Compound, Space group, System, Theory, Remark, Substitution energy [eV]
chalcopyrite AgAlS2, I-42d, "B substituting for Al, 1 in 10", LDA, doubtful: it includes the strain energy of another functional's geometry, 2.1
cubic Al8Cu3Ru, "Pm-3m, No. 221", "Fe substitutional on Al, 1 out of 32", r²SCAN, -, 1.5
rhombohedral KNbO3, R3m, "S substituting for O, 1 in 21", GGA-PBEsol, doubtful: the cell isn't fully relaxed, 3.8
monoclinic Zn5RhY6, "C2/m, No. 12", "Au substitutional on Zn (next to 8 Y and 6 Zn), 1 out of 15", r2SCAN+D3(BJ), -, -1.0
trigonal AlInBP3, "P3m1, No. 156", "S substitutional on P (next to 1 B), 1 out of 27", r2SCAN-L, doubtful: it includes the strain energy of another functional's geometry, 0.2
Ag2MnGeS4, I-4, "As substituting for S, 1 in 16", GGA-PBEsol, -, 1.4
monoclinic Al3Ga4InP8, "Pm, No. 6", "Ge substitutional on Ga (site 3 of 3), 1 out of 8", GGA-PBEsol, -, 1.4
cubic AlRu2Nb, "Fm-3m, No. 225", "Ga substitutional on Al, 1 out of 8", rVV10, doubtful: it includes the strain energy of another functional's geometry, 0.7
Ruddlesden-Popper SnBa2O4, "I4/mmm, No. 139", "Pb substitutional on Sn, 1 out of 5", SevenNet-l3i5 (machine-learned potential), -, 2.6
monoclinic RhIr4, "C2/m, No. 12", "Ag substitutional on Rh, 1 out of 6", HSE06, doubtful: it includes the strain energy of another functional's geometry, 1.8
monoclinic Pt2Te3, "C2/m, No. 12", "Zn substitutional on Pt (next to 6 Te), 1 out of 12", SevenNet-l3i5 (machine-learned potential), -, 0.8
Ir2Ni3Cu3Al8, P4mm, "Zn substituting for Cu (next to 8 Al, 1 Cu and 5 Ir), 1 in 6", PET-MAD-S 1.6 (machine-learned potential), -, 0.6
CdHg2S2Se, Cmc21, "P substituting for S, 1 in 12", LDA, doubtful: it includes the strain energy of another functional's geometry, 1.6
tetragonal AgH4WNS4, "I-4, No. 82", "Se substitutional on N, 1 out of 4", vdW-DF, doubtful: it includes the strain energy of another functional's geometry, 3.4
orthorhombic Zn5Hg2Se7, "Imm2, No. 44", "Cu substitutional on Hg, 1 out of 4", LDA, doubtful: it includes the strain energy of another functional's geometry, 0.4
triclinic Pd13B2, "P-1, No. 2", "Li substitutional on Pd (site 6 of 7), 1 out of 26", GGA-PBEsol, -, -0.6